At the r²SCAN level, an O atom (bonded to 1 In and 3 Ga; to 3 Ga without the defect; 2.79 Å from the defect) at an O vacancy holding one H (charge -1; as H on metal; the missing O was bonded to 2 In and 2 Ga; nearest metals In at 1.9 Å, Ga at 1.9 Å, Ga at 2.1 Å, In at 2.6 Å and Ga at 3.5 Å) in amorphous In-Ga oxide (In:Ga = 2:1) (remark: not checked against measurements; a learned potential made the glass; metals trap two of the electrons, and in HSE06 such forms are almost never as stable as charge +1; without the cell's charged background, about 0.2 eV higher per unit of positive charge; with the core hole its sign may differ) shows an initial-state O 1s binding-energy shift (relative to its element's mean in the defect-free film) of 0.54 eV and an initial-state O 1s binding-energy shift (relative to the same atom without the defect) of -0.03 eV.

At the r²SCAN level, an O atom (bonded to 2 Ga and 1 Zn; 2.85 Å from the defect) at an O vacancy holding one H (charge -1; as H on metal; the missing O was bonded to 2 Ga and 1 Zn; nearest metals Ga at 1.9 Å, Zn at 2.1 Å, Ga at 2.6 Å, Zn at 3.0 Å and Zn at 3.1 Å) in amorphous Ga-Zn oxide (Ga:Zn = 1:1) (remark: not checked against measurements; a learned potential made the glass; metals trap two of the electrons; without the cell's charged background, about 0.2 eV higher per unit of positive charge; with the core hole its sign may differ) shows an initial-state O 1s binding-energy shift (relative to its element's mean in the defect-free film) of 0.03 eV and an initial-state O 1s binding-energy shift (relative to the same atom without the defect) of -0.14 eV.